DFT results

beta-trisilicon tetranitride, vacancy–Al complex (V_N–Al_Si), charge state +2, at the N site with 3 Si neighbors at 1.73 Å; r2SCAN (remark: such values missed their lab check); initial-state N 1s core-level binding energy shift relative to the pristine crystal for an atom 2.0 Å from the defect center 0.54 eV; mean initial-state N 1s binding energy shift of 2 atoms at 2.1 Å from the defect centre, relative to the pristine crystal 0.26 eV; initial-state N 1s core-level binding energy shift relative to the pristine crystal, averaged over 2 atoms at 3.0 Å from the defect center (lower value of 2 inequivalent site types at that distance) 1.15 eV; initial-state ΔEB(N 1s) w.r.t. perfect crystal (one atom at r = 3.0 Å from defect center, higher-valued of 2 site types at this r) 1.85 eV; mean initial-state N 1s binding energy shift of 2 atoms at 3.4 Å from the defect centre, relative to the pristine crystal 1.61 eV; initial-state N 1s core-level binding energy shift relative to the pristine crystal for an atom 3.7 Å from the defect center 1.10 eV
interstitial O2 molecule in 1:1:4 amorphous In-Ga-Zn oxide (ratio In:Ga:Zn), located by a void, where at net charge 0 it sits as triplet molecular O2, one O free of metal bonds and the other forming a 2.30 Å Zn–O bond, electron chemical potential at the CBM, gaseous O2 as reference state; HISS (remark: a learned potential made the glass; not checked against measurements, and a related check on crystals missed; without dispersion; one site in one model; includes a lasting rearrangement of the glass); formation energy of the defect in the 0 charge state 1.03 eV; formation energy of the defect in the -2 charge state -0.90 eV
gas-phase conversion of SnCl4 to Sn(SiH3)Cl3 via silylation by Si2H6 with release of SiH3Cl; transition-state theory with Eckart tunneling on PBE0-D3(BJ)//ωB97X-D3(BJ) (remark: not checked against measurements); log₁₀[k∞(100 °C)/(cm³ molec⁻¹ s⁻¹)] -35.8; log₁₀[k∞(200 °C)/(cm³ molec⁻¹ s⁻¹)] -31.2; log₁₀[k∞(300 °C)/(cm³ molec⁻¹ s⁻¹)] -28.1; log₁₀[k∞(400 °C)/(cm³ molec⁻¹ s⁻¹)] -26.0
alpha-quartz silicon dioxide [No. 154], vacancy–Sn complex (V_Si–Sn_Si), charge 0, atom: O with 1 Si at 1.58 Å and 1 Sn at 1.91 Å, 1.9 Å from the defect; PBEsol ΔSCF on r2SCAN geometries (remark: such values missed their lab check); O 1s binding energy shift with respect to the pristine bulk -1.08 eV